Calculated properties

Within r2SCAN+rVV10 shifted to the HSE06 gap, orthorhombic C8H9IO2 in Cmc21 is found to have a refractive index in the long-wavelength limit of 1.78, an electronic part of the relative permittivity (εel) of 3.16, a real part of the complex refractive index at 589 nm of 1.82, a long-wavelength refractive-index anisotropy of 0.090, a birefringence at 589 nm of 0.102 and an Abbe number of 24.
orthorhombic Cs2HgPb in Cmcm was studied in r2SCAN shifted to the HSE06 gap, where its refractive index in the long-wavelength limit equals 3.53, its electronic part of the relative permittivity (εel) equals 12.5, its real part of the complex refractive index at 589 nm equals 2.33, its long-wavelength refractive-index anisotropy equals 0.916, its birefringence at 589 nm equals 0.606 and its photon energy at which the direct absorption coefficient reaches 1 μm⁻¹ equals 0.75 eV.
C13H14CuN2O6 in P-1 was studied in r2SCAN+rVV10 shifted to the HSE06 gap, where its refractive index in the long-wavelength limit equals 1.92, its electronic part of the relative permittivity (εel) equals 3.69, its real part of the complex refractive index at 589 nm equals 2.18, its long-wavelength refractive-index anisotropy equals 0.756, its birefringence at 589 nm equals 1.217 and its photon energy at which the direct absorption coefficient reaches 1 μm⁻¹ equals 2.39 eV.
monoclinic NbO4Tb in C2/c was studied in r2SCAN shifted to the HSE06 gap, where its refractive index in the long-wavelength limit equals 2.10, its electronic part of the relative permittivity (εel) equals 4.40, its real part of the complex refractive index at 589 nm equals 2.14, its long-wavelength refractive-index anisotropy equals 0.107, its birefringence at 589 nm equals 0.117 and its Abbe number equals 37.